Formula & Case & Method & Remark & Maximum zone-center phonon frequency (no LO-TO splitting) [1/cm] \\
\hline
Mg$_{2}$H$_{2}$O$_{3}$ & 2D sheet, strained +3% along both in-plane axes & LDA & without LO-TO splitting & 3831 \\